AlCl₃ on Al-terminated Al₃Ta(110) with 8.6 preadsorbed CH₃ per nm², slab cell with a surface area of 1.4 nm² by rev-vdW-DF2 (remark: an adsorbed state may be short-lived; the layer has a lower arrangement that the search missed) => longest Al-Cl bond length in the adsorbate 2.14 Å